First-principles data

| Formula | Symmetry | System | Theory | Remark | Result | measured |
|---|---|---|---|---|---|---|
| Ti6MoFe | I4/mmm | - | MS0 | - | density of states within about 0.4 eV of the Fermi level 1.230 states/eV per atom | - |
| Pd5Zn6 intermetallic | C2/m, monoclinic | - | r²SCAN | - | shortest distance between two atoms 2.566 Å | - |
| InSn intermetallic | P-6m2, hexagonal | Ga_In, 1/18 substitution | HSE06 | doubtful | density of states within about 0.4 eV of the Fermi level 0.437 states/eV per atom | - |
| zinc telluride ZnTe | P6422, hexagonal | Pb_Zn, 1/12 substitution | HSE12s | - | theoretical widest gap near the Fermi level 1.143 eV; theoretical gap between filled and empty levels 1.143 eV | undoped ZnTe (phase not stated): band gap 2.26 eV (300 K, direct; zincblende and wurtzite not distinguished) |
| MoRuAl intermetallic | I4mm, tetragonal | (110)-oriented surface, film 10.4 angstroms in thickness | HSE06 | - | work function 4.66 eV | - |
| Zr3PtPd2Zn3 intermetallic | P-62m, hexagonal | - | LDA | - | density of states within about 0.2 eV of the Fermi level 0.735 states/eV per atom | - |
| Cu4CdHgSi2O8 | Pm | - | PBEsol+D3(BJ) | doubtful: it includes the strain energy of another functional's geometry | formation energy -1.31 eV per atom | - |
| hafnium telluride Hf3Te2 | I4/mmm, tetragonal | Mg_Hf (13-fold site), 1/15 substitution | r2SCAN+rVV10 | - | lattice constant a 3.703 Å; lattice constant c 18.21 Å; mean distance from the doped site to its 13 nearest neighbours 3.286 Å; change in volume per atom 0.842 % | - |
| Al2GaP2As | Imm2, orthorhombic | (010)-oriented surface, film 5.9 angstroms in thickness | HSE06@PBE | - | ionization energy 5.89 eV | - |
| AuAg4 intermetallic | - | (001)-oriented slab, film thickness ~10 Å, {100}-oriented with respect to the parent cubic axes | HSE06 | - | work function 4.05 eV | - |
| WRuCu2Al6 intermetallic | Amm2, orthorhombic | Ru_Al^{0} (site 3 of 6), 30-atom supercell, referenced to the pure elements | optB88-vdW | doubtful: it includes the strain energy of another functional's geometry | formation energy -0.59 eV | - |
| SrHf2N3 | C2/m | Cl substituting for N (4-fold site), 1 in 15 | SG4 | - | density of states within about 0.4 eV of the Fermi level 0.251 states/eV per atom | - |